First-principles data

[HSE06] baddeleyite-type HfO₂, pair made of H in an interstitial position and a La-on-Hf substitution (Hᵢ–La_Hf), net magnetization 2 μB (q = +2), 1 μB (q = +1) (remark: the same atoms are lower as another defect; such energies were too low in their lab check): vertical emission energy for radiative capture of an electron by the defect in charge state +2 = 4.17 eV